Simulation summary

Calculations on gallium-site manganese next to nitrogen-site phosphorus in gallium nitride (GaN) (charge +1, spin 3/2, about Cs symmetry, nucleus: Ga with 4 N at 1.92 to 1.98 Å, 2.89 Å from the atom with the most spin, mean of 2 alike) with HSE06 (remark: the sign means little, as η is near 1) yield a quadrupole coupling eQVzz/h of ⁶⁹Ga of 15.3 MHz and a field-gradient asymmetry η of 0.92.